Simulation summary

## (110) twin boundary in monoclinic HfO2 with Y substituted on a Hf site, substituting for Hf 3.6 Å from the boundary plane, charge state -1, 1 solute per 1.15 nm²
r2SCAN results
remark: not checked against measurements; no finite-size charge correction
E_seg vs. substitutional solute in bulk HfO2 (E_seg < 0: segregation favored): -0.14 eV